First-principles data

| formula | symmetry | functional | result |
|---|---|---|---|
| Ba6Sn7S20 | C2/c, No. 15 | HSE06 | calculated smallest direct band-gap energy E_g,dir 2.57 eV |
| CaSnSe2 | R-3m | HSE06 | calculated smallest direct band-gap energy E_g,dir 1.44 eV; calculated energy gap including spin-orbit interaction 1.38 eV |
| SrIn2As2 | P63/mmc, No. 194 | HSE06 | calculated smallest direct band-gap energy E_g,dir 0.28 eV; calculated energy gap including spin-orbit interaction 0.26 eV |
| lithium oxide | P4/nmm, No. 129 | HSE06 | calculated smallest direct band-gap energy E_g,dir 6.95 eV |